First-principles data

compound, symmetry, method, remark, "normalized volume derivative of the magnetic moment, (V/M)(dM/dV)", B [GPa]
SmCo4B, P6/mmm, r2SCAN, 4f moments left out, 1.36, 159
yttrium iridium telluride Y6IrTe2, "P-62m, No. 189", r2SCAN+rVV10, -, 2.00, 66.9
calcium gadolinium oxide Ca2GdO3, "P-3m1, No. 164", r2SCAN, -, 0.06, 128
Y6CoZn5, Immm, r2SCAN, -, 0.42, 65.5
tantalum chromium phosphide TaCrP, "Pnma, No. 62", r2SCAN, -, 1.75, 232
Hf3Ag4 intermetallic, "I4/mmm, No. 139", r2SCAN, -, 0.52, 129
Ti5RhZn4 intermetallic, "P4/mmm, No. 123", r2SCAN, -, 21.1, 131
ScVAu4, P4/mmm, r2SCAN, -, 0.90, 135
rubidium sodium cerium telluride Rb4NaCe3Te8, "R-3m, No. 166", r2SCAN+rVV10, -, 0.57, 26.4
MgFeRh4Al2 intermetallic, "P4/mmm, No. 123", r2SCAN, -, 0.35, 193
manganese iron silicide MnFeSi2, "Fm-3m, No. 225", r2SCAN, -, 2.74, 261
La4IrAsTe2, P2/m, r2SCAN+rVV10, -, 6.09, 60.9